Simulation summary

[r²SCAN] amorphous In-Ga mixed oxide with a molar In-to-Ga ratio of 1:1, O atom (bonded to 3 In at 2.06 to 2.12 Å), defect-free quenched configuration #5 (remark: such values missed their lab check; a learned potential made the glass): ¹⁷O quadrupolar coupling constant C_Q = 5.51 MHz, quadrupole asymmetry parameter η = 0.29
[r²SCAN] amorphous Ga-Zn mixed oxide with a molar Ga-to-Zn ratio of 1:1, Ga atom (bonded to 4 O at 1.82 to 1.85 Å), defect-free quenched configuration #8 (remark: such values missed their lab check; a learned potential made the glass; the sign means little, as η is near 1): ⁷¹Ga quadrupolar coupling constant C_Q = -12.1 MHz, quadrupole asymmetry parameter η = 0.91
[rev-vdW-DF2] reaction Rh(hfac)(CO)2* + O* → Rh(CF3C(O)CC(CF3)O)(CO)2* + OH* on Rh(100), hfac: hexafluoroacetylacetonate (remark: the barrier may be too low, as DFT didn't follow the whole path): TS C···H distance (bond cleavage) = 1.61 Å, hydrogen-oxygen distance in the activated complex (bond being formed) = 1.10 Å, imaginary frequency of the transition state (magnitude, rigid slab) = 348 cm⁻¹, Q_ads^TS (Bader, net) = -1.76 e, zero-point energy contribution to the forward activation barrier = -0.13 eV
[RPBE on r2SCAN geometries] NbSi2 (niobium disilicide) [P6222], Bi replacing Nb (remark: not checked against measurements): Bi impurity formation energy, referenced to bulk Bi and bulk Nb = 6.19 eV
[r²SCAN] V interstitial in a-MoN, relaxed from the largest voids, site-averaged (remark: this method missed its lab check; a learned potential made the glass; single hops understate the barrier to diffusion): migration barrier of the lowest-energy single hop, relative to its starting site = 1.22 eV, E_sol(TS) of the lowest-barrier hop, ref. bulk V = 0.10 eV
[r²SCAN] CuAu-I ordered InGaAs2 [P-4m2], Be on Ga's site next to interstitial H, In and Ga in alternate (001) planes (the real alloy is mostly random), charge 0: mean Bader charge on the 2 As atoms in the lower-valued of 2 groups at 2.5 Å from the defect centre = -1.02 e, Bader charge of one As atom 2.5 Å from the defect center (higher value of the 2 types at that distance) = -0.26 e, Bader atomic charge at a single As site (distance to defect centre: 2.7 Å) = -1.03 e, Bader atomic charge at a single Ga site (distance to defect centre: 3.9 Å) = 0.68 e, mean QTAIM charge q(In) of 2 atoms 4.0 Å from the centre of the defect = 0.70 e, Bader atomic charge at a single Ga site (distance to defect centre: 4.1 Å) = 0.69 e
[r²SCAN] amorphous phase of In-Ga-Zn-O with 1:4:1 cation stoichiometry, Zn atom (bonded to 4 O; 2.41 Å from the defect) at interstitial H (charge +1; as a hydroxyl; nearest metals Ga at 2.3 Å, Zn at 2.4 Å, Zn at 2.4 Å, Ga at 2.7 Å and Ga at 3.0 Å) (remark: not checked against measurements; a learned potential made the glass; without the cell's charged background, about 0.2 eV higher per unit of positive charge; with the core hole its sign may differ): initial-state Zn 1s core-level shift (CLS) from the mean Zn binding energy in the defect-free film = 0.03 eV, initial-state Zn 1s core-level shift (CLS) from the same atom's binding energy in the pristine structure = 0.05 eV
[r2SCAN+rVV10] a single N adatom on bare TiC(100): shortest adatom–C bond length at the saddle point of the hop with the lowest activation energy = 1.49 Å, height above the topmost atom of the clean surface at the saddle point of the lowest-barrier hop = 0.96 Å, Bader partial charge at the lowest-barrier hop's transition state = -0.98 e, abs(ms) of the adatom from Hirshfeld partitioning, saddle point of the lowest-barrier hop = 0.00 μ_B
[HSE] ordered Ga0.25Al0.75P [P-43m], Na replacing Al, ordered alloy: E(-/2-) - E_VBM = 1.08 eV, E_CBM - E(-/2-) = 1.22 eV
[RPBE] Ni→Ir substitution (Ni in place of Ir) at the Σ3 (111)[1-10] symmetric tilt GB in CsCl-structure IrAl, solute coverage of one atom per 0.62 nm² (remark: not checked against measurements): energy change on moving the solute from a substitutional site in bulk IrAl to the most stable segregation site = -0.25 eV
[r²SCAN] amorphous In-Zn mixed oxide with a molar In-to-Zn ratio of 1:1, In atom (bonded to 4 O; 4.00 Å from the defect) at interstitial H (charge -1; as a hydroxyl; nearest metals In at 2.5 Å, In at 2.5 Å, In at 2.7 Å, Zn at 2.8 Å and In at 2.9 Å) (remark: not checked against measurements; a learned potential made the glass; it may ionize in a larger cell; metals trap two of the electrons, and in HSE06 such forms are almost never as stable as charge +1; without the cell's charged background, about 0.2 eV higher per unit of positive charge; with the core hole its sign may differ): initial-state In 1s core-level shift (CLS) from the mean In binding energy in the defect-free film = 0.38 eV, initial-state In 1s core-level shift (CLS) from the same atom's binding energy in the pristine structure = -0.03 eV
[harmonic transition-state theory on rev-vdW-DF2] reaction Ru(C6H6)(chd)* → Ru(cyclo[CH2CHCHCHCHCH])(C6H6)* + H* on Ru(0001), chd: 1,3-cyclohexadiene (remark: this method missed its lab check on barriers; an adsorbate's ring lies on the surface, and has nearly left its metal): log10 of the reverse reaction rate per site in s⁻¹ at unit coverages and 300 °C = -20.2
[r2SCAN+rVV10] YF3(010) with one added YF3 unit, added Y atom (originally bonded to 6 F) carrying 3 Cl (the surface has 3 F fewer), 1.66 nm² cell (remark: a state may be metastable): Bader partial charge on the yttrium atom = 2.27 e, total ligand charge by Bader partitioning = -2.22 e, displacement of the Y atom away from the surface = 0.16 Å, shortest bond length between the Y atom and the surface = 2.10 Å, number of remaining Y–surface bonds = 3
[HSE06 at r2SCAN's lattice] zinc-blende gallium monoarsenide [F-43m], Ga on the As site adjacent to N replacing As, charge 0, Cs symmetry, local vibrational mode: the 2nd highest of 3 (remark: the ground state's spin is unsure; another spin is lower in r2SCAN): harmonic vibrational frequency (64-site supercell, single k-point) = 445 cm⁻¹
[r2SCAN+rVV10] clean Mo(110), band of the umbrella of CH3 bonded to C (mixed with the antisymmetric deformation of CH3 bonded to C; the lower in wavenumber of 2 such; one mode per cell) at the reacting site before the step Et* + H* → C2H6 (earlier: C2H6 dissociates at a bond to H), 1.1 nm² surface cell (remark: not checked against measurements): absolute IR intensity A per cell (E-field perpendicular to the surface) = 3.4 km/mol
[r²SCAN] B interstitial in a-NbN, relaxed from the largest voids, site-averaged (remark: this method missed its lab check; a learned potential made the glass; single hops understate the barrier to diffusion): migration barrier of the lowest-energy single hop, relative to its starting site = 1.26 eV, E_sol(TS) of the lowest-barrier hop, ref. bulk B = 1.59 eV
[r²SCAN] a Ga vacancy with added H near the interface of Si3N4 on the polar faces of Al0.25Ga0.75N, 3.2 Å into the Al0.25Ga0.75N from interface 1, the metal face, (0001), of Al0.25Ga0.75N against Si3N4 (remark: one site in one model; the defect moves or rebonds away from this site; includes a wider rearrangement of the stack; not checked against measurements): hydrogen binding energy relative to the interstitial 5.8 Å inside Al0.25Ga0.75N, with the Fermi level at the valence band maximum of Al0.25Ga0.75N (positive if bound) = 0.81 eV
[r2SCAN+rVV10] rutile TiO2(110) after surface fluorination to a terminal F coverage of 5.2/nm² and a bridging F coverage of 5.2/nm², etch step *TiF2 + *O + HF(g) + H2O(g) → *TiF2-F + *O-H + H2O(g) (HF splitting its H-F bond over TiF2 and O, with H2O as the proton's relay), starting coordination of one Ti at the site: 4 O at 1.86, 1.90, 1.90, 2.02 Å + 2 F at 1.97, 1.97 Å, A_cell = 1.15 nm² (remark: sensitive to the slab's thickness; the surface is metastable, as it has a lower form): zero-point-energy correction to the reactant co-adsorption energy before reaction = 0.18 eV, ZPE(separated products) − ZPE(separated reactants) = 0.14 eV
[rev-vdW-DF2] adsorbate-free (-111) face of monoclinic-phase HfO2, band of the Mo-Cl stretch of Cl bonded to Mo (one mode per cell) at the reacting site after the step MoCl5 → MoCl4* + Cl*, 1.3 nm² surface cell (remark: not checked against measurements; the product may have lower forms): absolute IR intensity A per cell (E-field perpendicular to the surface) = 55 km/mol
[DD-r2SCAN] 2H-tungsten(IV) selenide, N replacing Se, total magnetic moment 1 μB for q = 0 and 0 μB for q = -1 (remark: such values missed their lab check): relaxation energy in charge state 0, from the equilibrium geometry of charge state -1 = 0.02 eV, HR factor, q = 0, starting at the q = -1 geometry = 1.3, effective phonon energy at charge 0, 0/-1 configuration coordinate = 19 meV, relaxation energy in charge state -1, from the equilibrium geometry of charge state 0 = 0.03 eV, HR factor, q = -1, starting at the q = 0 geometry = 1.3, effective phonon energy at charge -1, 0/-1 configuration coordinate = 19 meV
[HSE] 3C-SiC [F-43m], Co on Si's site, net spin 3 μB at charge 0 and 4 μB at charge -1, in a metastable form at charge 0 (remark: the spin is unsure; such barriers missed their lab check, and real ones can be far lower): classical electron capture barrier at charge 0 from the configuration coordinate diagram = 0.81 eV, Marcus barrier for electron capture in charge state 0 = 0.90 eV, Marcus hole-capture barrier, q = -1 = 0.39 eV
[r2SCAN on HSE06 geometries] wurtzite aluminium nitride [P63mc], Be replacing Al adjacent to Li replacing Al, charge -1, spin 1, about C1 symmetry, nucleus: Be with 4 N at 1.78 to 1.84 Å, part of the defect, 1.78 Å from the atom with the most spin: ⁹Be isotropic hyperfine interaction constant a = 2.37 MHz, ⁹Be dipolar HFC constant A_dip (A∥ = A_iso + 2A_dip) = -0.49 MHz, e²qQ/h (⁹Be) = 0.23 MHz, Voronoi spin population of the atom = -0.007 electrons
[r2SCAN on HSE06 geometries] BN [F-43m], Mg on B's site next to a vacancy of B, charge -1, spin 1/2, about C1 symmetry, nucleus: N with 4 B at 1.56 to 1.58 Å, 2.43 Å from the atom with the most spin (remark: the ground state is unsure; in a test radical the isotropic part was over 25% off the all-electron value): a_iso(¹⁴N) = 7.91 MHz, ¹⁴N anisotropic hyperfine constant b (A∥ = a + 2b) = 2.73 MHz
[LAK on r2SCAN geometries] amorphous In-Zn oxide (In:Zn = 1:2), O atom (bonded to 1 In and 3 Zn; 2.54 Å from the defect) at an O vacancy holding one H (charge -1; as H on metal; the missing O was bonded to 2 In and 2 Zn; nearest metals Zn at 1.9 Å, In at 1.9 Å, Zn at 2.4 Å, In at 2.6 Å and Zn at 3.0 Å) (remark: such values missed their lab check; a learned potential made the glass; it may ionize in a larger cell; metals trap two of the electrons, and in HSE06 such forms are almost never as stable as charge +1): ¹⁷O quadrupolar coupling constant C_Q = 2.69 MHz
[r2SCAN+rVV10] Ir(111)-(2×2)-O (fcc hollow, 1/4 ML), band of the symmetric Ir-O stretch of O bonded to two Ir and Ru (one mode per cell) at the reacting site after the step RuCp2 → Ru(C5H5)* + C5H5*, 1.0 nm² surface cell (remark: the product may have lower forms): mean length of the bonds involved in the stretch = 2.093 Å, axial component of the bond's Cartesian interatomic force constant = 4.8 eV/Å²
[HISS] Mo_Si near the amorphous SiO2/MoS2 monolayer heterointerface, at a depth of 5.3 Å in amorphous SiO2 from interface 2, 4-fold coordinated by O (remark: one site in one model; shallow levels aren't counted): stable defect charge at EF = EV of 1L-MoS2 = 1 e, most stable charge state for EF at the CBM of single-layer MoS2 = 0.00 e
[r²SCAN] amorphous phase of In-Ga-Zn-O with 5:1:6 cation stoichiometry, O atom (bonded to 1 In, 1 Ga and 2 Zn at 1.93 to 2.25 Å), defect-free quenched configuration #6 (remark: such values missed their lab check; a learned potential made the glass): ¹⁷O quadrupolar coupling constant C_Q = -1.51 MHz, quadrupole asymmetry parameter η = 0.27
[r2SCAN ΔSCF] monoclinic zirconium(IV) oxide, C replacing O adjacent to La replacing Zr, charge +3, on the O site with 3 Zr at 2.05 to 2.16 Å, atom: C with 2 O at 1.31 to 1.32 Å and 2 Zr at 2.47 to 2.62 Å, part of the defect (remark: such values missed their lab check): initial-state C 1s binding-energy shift with respect to the C interstitial with charge +4 = -2.85 eV
[PBE0-D3(BJ)/SMD//B3LYP-D4] breaking of the silicon-silicon bond in Si(OH)3-Si(SiH3)3 (a molecular model of silicon) by the OH⁻ ion in water, with 3 extra explicit water molecules and 1 M etchant, via an associative route (remark: this method missed its lab check): free energy of activation ΔG_act (25 °C, max. rise from reactants or any prior minimum) = 64.1 kJ mol⁻¹, log10 of the reaction rate per bond in 1/s from the Eyring equation at 25 °C with 1 M etchant = 1.6
[DD-RSH-CAM] ordered Mg0.5Zn0.5O [Pmc21], Cu replacing Mg, ordered alloy (remark: this method missed its lab check on levels): zero-phonon transition energy for electron capture by the q = +1 defect = 4.38 eV, structural relaxation energy after a defect of charge +1 captures an electron = 1.16 eV, ⟨ħω⟩ (e⁻ capture, initial q = +1) = 76 meV, HR factor S, lower limit (e⁻ capture, charge state +1) = 15.4, classical nonradiative multiphonon (NMP) barrier for electron capture in charge state +1 = 2.22 eV, emission maximum assuming radiative electron capture by a center of charge +1 = 3.21 eV
[PBEsol ΔSCF on r2SCAN+rVV10 geometries] Si(100)-(2×1) with the dangling bond of every dimer atom saturated by one H, C atom (in C7H9Mn; bonded to 3 C and Mn) of the adsorbed product of the step Si-H* + Mn(EtCp)2 → Si-Mn(EtCp)* + EtCpH, at a coverage of 0.85/nm² (remark: its lab check passed, but had no case like this; the product may have lower forms): C 1s BE (vs. E_vac of the adsorbate-free surface, one-point calibration to experiment) = 289.67 eV
[r2SCAN+rVV10 on rev-vdW-DF2 geometries] unmodified TiN (100) surface, ordered monolayer of the carboxylic acid C12H24O3 (R-COOH → RCOO* + ½ H2, R = 11-hydroxyundecyl) (remark: this kind of calculation missed its lab check): most stable coverage by energy per molecule (among 3.2, 3.74 and 4.48) = 4.48 molecules/nm²